When NaTi2O3 (P-3m1) is calculated with TPSS (remark: doubtful: the average over energy may be far from the value at the Fermi level itself, and can even change the other way), the mean density of states in a window of roughly ±0.4 eV centred on EF is 0.338 states/eV per atom.
We ran PBE+D3(BJ) on tetragonal ordered Al0.5In0.5BSb2 (P-4m2) (2 + 2 superlattice) and found that its mean density of states in a window of roughly ±0.4 eV centred on EF is 0.123 states/eV per atom.
We ran SCAN on tetragonal Mn6Zn2CN (P4/mmm) and found that its mean density of states in a window of roughly ±0.4 eV centred on EF is 0.493 states/eV per atom, its spin polarization around the Fermi energy is -19.89 % and its maximum atom-resolved spin moment is 3.217 μ_B.
When rhombohedral ordered HfTa0.5Nb0.5CN (R3m) (1 + 1 superlattice) is calculated with DFT-r2SCAN, the mean density of states in a window of roughly ±0.4 eV centred on EF is 0.297 states/eV per atom.
We ran DFT (LDA) on Fe2Sb2PS (Pm) and found that its mean density of states in a window of roughly ±0.4 eV centred on EF is 0.437 states/eV per atom, its spin polarization around the Fermi energy is -12.66 % and its maximum atom-resolved spin moment is 0.688 μ_B.
We ran SCAN on Co2Cu2AlIn (P3m1) (1 + 1 superlattice) and found that its mean density of states in a window of roughly ±0.4 eV centred on EF is 0.468 states/eV per atom, its spin polarization around the Fermi energy is -26.34 % and its maximum atom-resolved spin moment is 1.743 μ_B.
We ran DFT-PBEsol on orthorhombic ordered TaTiSi1.5Ge0.5 (Pmmm) (1 + 1 superlattice) and found that its mean density of states in a window of roughly ±0.4 eV centred on EF is 0.508 states/eV per atom.
When orthorhombic NbW2 intermetallic (Fmmm) is calculated with DFT-PBEsol, the mean density of states in a window of roughly ±0.4 eV centred on EF is 0.475 states/eV per atom.
We ran DFT-PBE on monoclinic PbGePAs (Cm) and found that its mean density of states in a window of roughly ±0.4 eV centred on EF is 0.355 states/eV per atom.
We ran DFT-r2SCAN on orthorhombic TiVO4 (titanium vanadium oxide) (Cmmm) (1 + 1 superlattice) and found that its mean density of states in a window of roughly ±0.4 eV centred on EF is 0.390 states/eV per atom, its spin polarization around the Fermi energy is 99.97 % and its maximum atom-resolved spin moment is 0.857 μ_B.
We ran DFT-PBEsol on orthorhombic TaNbCN (Pmm2) (2 + 2 superlattice) and found that its mean density of states in a window of roughly ±0.4 eV centred on EF is 0.480 states/eV per atom.
We ran DFT-PBE on tetragonal ordered PbGe0.5Si0.5 (P-4m2) and found that its mean density of states in a window of roughly ±0.4 eV centred on EF is 0.141 states/eV per atom.
When tetragonal InBSb2 (P-4m2) is calculated with DFT-PBEsol, the mean density of states in a window of roughly ±0.4 eV centred on EF is 0.177 states/eV per atom.
We ran DFT-r2SCAN on hexagonal MoB2 (molybdenum boride) (P6_3/mmc) and found that its mean density of states in a window of roughly ±0.4 eV centred on EF is 0.248 states/eV per atom.
When YAlGe (Cmcm) is calculated with DFT-PBE, the mean density of states in a window of roughly ±0.4 eV centred on EF is 0.303 states/eV per atom.
When tetragonal Ba2TiRuO6 (barium titanium ruthenium oxide) (P4/mmm) is calculated with DFT (LDA), the mean density of states in a window of roughly ±0.4 eV centred on EF is 0.388 states/eV per atom, the spin polarization around the Fermi energy is 0.74 % and the maximum atom-resolved spin moment is 0.086 μ_B.
When Ir is calculated with DFT-PBE, the mean density of states in a window of roughly ±0.4 eV centred on EF is 0.935 states/eV per atom.
We ran rev-vdW-DF2 on ScAu3 (P63/mmc) and found that its mean density of states in a window of roughly ±0.4 eV centred on EF is 0.522 states/eV per atom.
When NbWAl10 (P321) (2 + 2 superlattice) is calculated with DFT-PBEsol (remark: doubtful), the mean density of states in a window of roughly ±0.4 eV centred on EF is 0.309 states/eV per atom.
When trigonal MoTaSe2S2 (P3m1) (4 + 4 superlattice) is calculated with r2SCAN+rVV10 (remark: doubtful), the mean density of states in a window of roughly ±0.4 eV centred on EF is 0.343 states/eV per atom.
When orthorhombic FePtNi2 intermetallic (Pmm2) is calculated with DFT (LDA), the mean density of states in a window of roughly ±0.4 eV centred on EF is 0.992 states/eV per atom, the spin polarization around the Fermi energy is -51.87 % and the maximum atom-resolved spin moment is 2.927 μ_B.
When tetragonal ordered W0.75Mo0.25 (P4_2/mmc) is calculated with DFT-PBE, the mean density of states in a window of roughly ±0.4 eV centred on EF is 0.505 states/eV per atom.
We ran DFT-r2SCAN on monoclinic Co4NiCu3 intermetallic (P2) and found that its mean density of states in a window of roughly ±0.4 eV centred on EF is 0.790 states/eV per atom, its spin polarization around the Fermi energy is -64.16 % and its maximum atom-resolved spin moment is 2.019 μ_B.
When PdNiSe4 (P2/m) is calculated with DFT-PBEsol, the mean density of states in a window of roughly ±0.4 eV centred on EF is 0.437 states/eV per atom.